Computed values

- polar o-phase (Pca21) Hf0.5Zr0.5O2 (111) film with 5 layers of metal ions and vacuum on both sides, polar axis [001], Hf planes alternating with Zr planes, adsorbed F⁻ (positive face) and F on O sites (negative face), each at a coverage of 2 per 45 Å²: r²SCAN+rVV10 (remark: not checked against measurements; includes the effect of the field from its faces' net charge) excess stress per face along the cell's 7.14 Å edge (positive if tensile) 3.39 N/m, excess stress per face perpendicular to the cell's 7.14 Å edge (positive if tensile) 3.28 N/m, magnitude of the shear excess stress per face along the cell's 7.14 Å edge 1.24 N/m
- α-cristobalite SiO2(101) with 4.9 single silanols per nm², reaction O-H* + SiCl4 + pyridine → O-SiCl3* + pyridine·HCl (first ligand exchange), 1.63 nm² cell: RPBE//r²SCAN+rVV10 (remark: r2SCAN+rVV10 missed its lab check on barriers) activation barrier (from the adsorbed state) 0.86 eV, transition-state energy (relative to the separated reactants) 0.91 eV, reverse barrier (from the adsorbed products) 1.37 eV, overall barrier (largest rise from any state to a later one, desorption included) 0.91 eV
- W(110)/wz-Al0.67Sc0.33N(0001)/W(110) heterostructure under short-circuit conditions, 8 cation planes thick, ordered alloy with zigzag chains of the rarer cation, bcc W strained to fit the film, abrupt single-domain model, polarized from bottom to top, with one N moved from the film's outermost layer into the electrode at the bottom interface, one per 83 Å², neutral cell: r²SCAN+rVV10 (remark: not checked against measurements) energy to move that N into the electrode 2.08 eV, number of electrons that the defect gives the bottom electrode's own atoms (Bader) -0.07, number of electrons that the defect gives the top electrode's own atoms (Bader) -0.04, Bader charge of the moved N -1.46 e, depth of the moved N past the electrode's first metal plane 1.01 Å
- splitting of chemisorbed CO2 into adsorbed CO and an oxygen adatom on Al-terminated NiAl(100): r²SCAN+rVV10//rev-vdW-DF2 (remark: not checked against measurements) reaction energy (each species adsorbed separately) -0.74 eV
- beta-gallium(III) oxide, iron–indium defect pair (Fe_Ga–In_Ga), charge 0, spin 5/2, on the Ga site with 6 O at a mean 2.00 Å and the Ga site with 6 O at a mean 2.00 Å, about C1 symmetry, nucleus: In with 6 O at 2.08 to 2.19 Å, part of the defect, 3.1 Å from the atom with the most spin: r²SCAN on HSE06 geometries (remark: the isotropic part lacks core polarization) isotropic ¹¹⁵In hyperfine coupling a 8.21 MHz, axial ¹¹⁵In hyperfine coupling b (A∥ = a + 2b) 0.62 MHz
- ferroelectric orthorhombic hafnia, native oxygen interstitial (O_i), charge 0, at a 3-fold site of O, C1 symmetry, local vibrational mode: the only one, mainly a stretch of O-O: RPBE at r²SCAN's lattice (remark: its lab check passed, but had no case like this) harmonic wavenumber 904 cm-1
- reaction Hf(HBr)N* → HfN* + HBr* on Hf/N-terminated HfN(100): rev-vdW-DF2 (remark: freeing the products takes more than this barrier; a reactant or product has no intact minimum; further bonds break past the saddle) Hf-Br distance in the transition state (breaking bond) 3.34 Å, magnitude of the transition state's imaginary frequency (rigid slab) 27 cm-1, net Bader charge on the adsorbate in the transition state -0.48 e, zero-point correction to the forward barrier 0.04 eV
- diamond cubic Si (space group Fd-3m), Se on Si's site next to Sn on Si's site, charge +1, spin 1/2, about C3v symmetry, nucleus: Sn with 3 Si at 2.52 Å and 1 Se at 2.71 Å, part of the defect, 4.15 Å from the atom with the most spin: DD-PBE0 on HSE06 geometries (remark: probably depends on the cell's size; the isotropic part lacks core polarization) isotropic ¹¹⁹Sn hyperfine coupling a 3.47 MHz, axial ¹¹⁹Sn hyperfine coupling b (A∥ = a + 2b) -48.9 MHz
- pristine Rh(111) slab, band of the C-H stretch of CH2 bonded to C and two Rh (the lower in wavenumber of 2 such; one mode per cell) at the reacting site before the step Et* + H* → C2H6 (earlier: C2H6 dissociates at a bond to H), computational cell 1.0 nm² in area: r²SCAN+rVV10 (remark: not checked against measurements) infrared intensity (per cell, field normal to the surface) 6.3 km/mol
- SiH2I2/Si-terminated CoSi2(111) with an Co precoverage of 5.4 nm⁻², slab area 1.12 × 10⁻¹⁴ cm² per cell: r²SCAN+rVV10//rev-vdW-DF2 (remark: the same calculation in rev-vdW-DF2 missed its lab check on clean surfaces; may include the slab's own magnetism; an adsorbed state may be short-lived; it may split as it lands; it binds differently on the clean surface) change in adsorption energy from the clean surface (positive if weaker) -2.45 eV
- 4H-silicon carbide, rhodium at an interstitial site (Rh_i), 4H polytype, charge +1, spin 1, about C3v symmetry, nucleus: Rh with 6 Si at 2.17 to 2.58 Å and 6 C at 2.18 to 2.33 Å, part of the defect and with the most spin: PBEsol on HSE06 geometries (remark: transition-metal guests' couplings missed their lab check; the ground state is unsure; the orbital term is left out, and may be large) isotropic ¹⁰³Rh hyperfine coupling a 23.9 MHz, axial ¹⁰³Rh hyperfine coupling b (A∥ = a + 2b) 0.28 MHz
- Si2H6(ads) → 2 SiH3(ads) on Mo3Si(110) (Si-terminated) with a preadsorbed I coverage of 5.9 nm⁻², slab area 1.35 × 10⁻¹⁴ cm² per cell: harmonic transition-state theory on r²SCAN+rVV10//rev-vdW-DF2 (remark: the same calculation in rev-vdW-DF2 missed its lab check on clean surfaces' barriers; an adsorbed state may be short-lived; the layer rearranges into a higher form than its reference, and a lower one may exist) log10 of the backward rate constant in s⁻¹ (300 °C, per site at unit coverages) 2.0
- pristine Ru(0001) slab, band of the in-plane vibration of H bonded to three Ru (the lower in wavenumber of 2 such; 2 modes per cell) at the reacting site after the step SiH2* → SiH* + H* (earlier: SiH4 dissociates at its bond to H, then the fragment gives H to the face), computational cell 1.0 nm² in area: PBEsol (remark: such values missed their lab check in r2SCAN+rVV10; one H had left the Si atom beforehand, which the equation doesn't show; the product may have lower forms) harmonic wavenumber (intensity-weighted mean) 767 cm-1
- HfC (space group Fm-3m), in tension along [111], other stresses relaxed: r2SCAN lowest phonon frequency (over a small supercell's wavevectors without the translations, negative if imaginary, at 12.5% tensile strain) 1.87 THz, lowest phonon frequency (over a small supercell's wavevectors without the translations, negative if imaginary, at 15% tensile strain) 1.07 THz
- the reaction N2H4* → 2 NH2* on Mo(321) precovered with 2.7 CH2CHCH2 per nm², 1.11 nm² cell: rev-vdW-DF2 (remark: not checked against measurements; the layer rearranges into a higher form than its reference, and a lower one may exist) reaction energy (each species adsorbed separately) -3.31 eV
- Cl diffusion along the Σ27 (115)[1-10] symmetric tilt grain boundary in fcc Cu: r2SCAN (remark: this method missed its lab check) activation energy including any defect formation (along [1-10]) 0.98 eV, activation energy including any defect formation (along [55-2]) 1.30 eV, activation energy in the easiest direction minus the bulk's -0.46 eV, activation energy in the easiest direction minus the bulk's, plus the segregation energy -0.98 eV